First-principles data

Q: What does DFT-r2SCAN give for Sc8CoCu2 in C2/m?
A: The theoretical density is 4.12 g/cm^3, the energy above the convex hull of competing phases is 2 meV per atom, the energy of cohesion is 4.23 eV/atom and the N(EF) is 0.53 per eV per atom.

Q: What does DFT-r2SCAN give for TaPd5Au2 in I4/mmm, no. 139?
A: The theoretical density is 14.59 g/cm^3, the energy above the convex hull of competing phases is -8 meV per atom, the energy of cohesion is 4.73 eV/atom and the N(EF) is 0.37 per eV per atom.

Task: estimate the DFT-r2SCAN result for Ag2CdSiO4 in P1 (no spin).
Answer: theoretical density 6.46 g/cm^3 and energy of cohesion 4.33 eV/atom

Q: What does DFT-r2SCAN give for rock-salt GaN in Fm-3m?
A: The theoretical density is 7.42 g/cm^3, the energy above the convex hull of competing phases is 475 meV per atom and the energy of cohesion is 3.99 eV/atom.
Experiment gives GaN (P63mc) a density of 6.1 g/cm³ (298 K). Experiment gives GaN (wurtzite, P63mc) a cohesive energy of 4.48 eV per atom.

Task: estimate the DFT-r2SCAN result for Dy3Y2S7 in C2/m, no. 12.
Answer: theoretical density 5.40 g/cm^3, energy above the convex hull of competing phases 1 meV per atom and N(EF) 0.11 per eV per atom

Task: estimate the r2SCAN+rVV10 result for LiAgI2 in I-42d, no. 122.
Answer: theoretical density 4.58 g/cm^3, energy above the convex hull of competing phases 13 meV per atom and energy of cohesion 2.71 eV/atom

Task: estimate the DFT-r2SCAN result for Ca5Ga2As6 in Pbam, no. 55.
Answer: theoretical density 4.22 g/cm^3, energy above the convex hull of competing phases -16 meV per atom and energy of cohesion 3.69 eV/atom
As measured, it has a density of 4.11 g/cm³ (orthorhombic, directly measured).

Q: What does r2SCAN0 give for MnSn8Ge7F48 in Fmmm, no. 69?
A: The theoretical density is 3.55 g/cm^3 and the energy above the convex hull of competing phases is 94 meV per atom.

Task: estimate the DFT-r2SCAN result for Ba2HfTiO6 in Fm-3m.
Answer: theoretical density 7.29 g/cm^3, energy above the convex hull of competing phases 5 meV per atom and energy of cohesion 6.74 eV/atom

Q: What does DFT-r2SCAN give for RaSr7Al12O24Se2 in R3m, no. 160?
A: The theoretical density is 3.46 g/cm^3, the energy above the convex hull of competing phases is 10 meV per atom and the energy of cohesion is 6.06 eV/atom.

Q: What does DFT-r2SCAN give for WFe15P64 in P1, no. 1?
A: The theoretical density is 4.37 g/cm^3, the energy above the convex hull of competing phases is 55 meV per atom and the energy of cohesion is 3.98 eV/atom.

Q: What does r2SCAN+U give for NiFeSiO4 in Pnma, no. 62?
A: The theoretical density is 4.61 g/cm^3 and the energy above the convex hull of competing phases is -3 meV per atom.

Q: What does DFT-r2SCAN give for cubic strontium stannate?
A: The theoretical density is 6.30 g/cm^3, the energy above the convex hull of competing phases is 36 meV per atom and the energy of cohesion is 5.13 eV/atom.
As measured, SrSnO3 (orthorhombic, Pnma) has a density of 6.56 g/cm³ (powder, X-ray density).

Task: estimate the r2SCAN+rVV10 result for InAsTe3 in R3m, no. 160.
Answer: theoretical density 5.81 g/cm^3, energy above the convex hull of competing phases 61 meV per atom and energy of cohesion 2.78 eV/atom

Task: estimate the r2SCANh result for Ca8Ge7MoO24 in P-1, no. 2.
Answer: theoretical density 5.18 g/cm^3 and energy above the convex hull of competing phases 75 meV per atom

Q: What does DFT-r2SCAN give for MgZnSnO4 in P4322?
A: The theoretical density is 5.64 g/cm^3, the energy above the convex hull of competing phases is -16 meV per atom and the energy of cohesion is 4.68 eV/atom.

Q: What does DFT-PBEsol give for ThNi2Si2 in I4/mmm, no. 139?
A: The theoretical density is 8.70 g/cm^3, the energy above the convex hull of competing phases is 20 meV per atom and the N(EF) is 0.53 per eV per atom.
When it is measured, the density is 8.49 g/cm³ (ThCr2Si2 type, X-ray density, X-ray diffraction).

Q: What does DFT-r2SCAN give for Ir6ZnGa5 in Immm, no. 71?
A: The theoretical density is 15.78 g/cm^3, the energy above the convex hull of competing phases is -4 meV per atom, the energy of cohesion is 5.32 eV/atom and the N(EF) is 0.15 per eV per atom.

Q: What does r2SCAN+U give for SrCrO4 in I41/a?
A: The theoretical density is 4.08 g/cm^3 and the energy above the convex hull of competing phases is 13 meV per atom.
In experiments on SrCrO4 (monoclinic, P21/c), the density is 3.9 g/cm³ (288 K).

Task: estimate the r2SCAN+rVV10 result for indium monoselenide in I4/mmm, no. 139.
Answer: theoretical density 6.54 g/cm^3, energy above the convex hull of competing phases 39 meV per atom and energy of cohesion 3.29 eV/atom
In the lab, InSe (phase not stated) shows a density of 5.55 g/cm³.

Task: estimate the DFT-r2SCAN result for YZrN2 in R-3m, no. 166.
Answer: theoretical density 6.58 g/cm^3, energy above the convex hull of competing phases -8 meV per atom and N(EF) 0.23 per eV per atom

Q: What does r2SCAN+rVV10 give for niobium triselenide in P21/m, no. 11?
A: The theoretical density is 6.30 g/cm^3, the energy above the convex hull of competing phases is -23 meV per atom, the energy of cohesion is 4.52 eV/atom and the N(EF) is 0.17 per eV per atom.
As measured, NbSe3 (monoclinic, Pm) has a density of 6.406 g/cm³.

Task: estimate the DFT-r2SCAN result for HfTi2N4 in Cmcm.
Answer: theoretical density 7.62 g/cm^3, energy above the convex hull of competing phases 27 meV per atom, energy of cohesion 6.72 eV/atom and N(EF) 0.06 per eV per atom

Task: estimate the r2SCAN+rVV10 result for Mg6Se5S in C2/m.
Answer: theoretical density 4.00 g/cm^3, energy above the convex hull of competing phases 6 meV per atom and energy of cohesion 3.79 eV/atom

Q: What does DFT-r2SCAN give for AlI3Cl6 in C2/c, no. 15?
A: The theoretical density is 2.93 g/cm^3, the energy above the convex hull of competing phases is -9 meV per atom and the energy of cohesion is 2.36 eV/atom.

Q: What does DFT-r2SCAN give for CaCu5-type NdPt5?
A: The theoretical density is 16.83 g/cm^3, the energy above the convex hull of competing phases is -57 meV per atom and the N(EF) is 0.65 per eV per atom.

Q: What does DFT-r2SCAN give for Ta6MoFe in I4/mmm, no. 139?
A: The theoretical density is 15.29 g/cm^3, the energy above the convex hull of competing phases is 37 meV per atom, the energy of cohesion is 7.31 eV/atom and the N(EF) is 0.69 per eV per atom.

Task: estimate the r2SCAN+rVV10 result for Hg3Cd8WSe12 in P1, no. 1.
Answer: theoretical density 6.41 g/cm^3, energy above the convex hull of competing phases 187 meV per atom, energy of cohesion 2.65 eV/atom and N(EF) 0.06 per eV per atom

Task: estimate the DFT-r2SCAN result for CaY2O4 in Pnma, no. 62.
Answer: theoretical density 4.85 g/cm^3, energy above the convex hull of competing phases 60 meV per atom and energy of cohesion 6.72 eV/atom

Q: What does r2SCAN+rVV10 give for CeBi3Se6 in P21/m, no. 11?
A: The theoretical density is 7.47 g/cm^3 and the energy of cohesion is 3.66 eV/atom.

Q: What does DFT-r2SCAN give for MgSn2O5 in Cmcm, no. 63?
A: The theoretical density is 5.46 g/cm^3, the energy above the convex hull of competing phases is 57 meV per atom and the energy of cohesion is 4.90 eV/atom.

Q: What does DFT-r2SCAN give for ZrNi3Ga2 in P-3m1, no. 164?
A: The theoretical density is 8.24 g/cm^3, the energy above the convex hull of competing phases is 52 meV per atom, the energy of cohesion is 4.69 eV/atom and the N(EF) is 0.54 per eV per atom.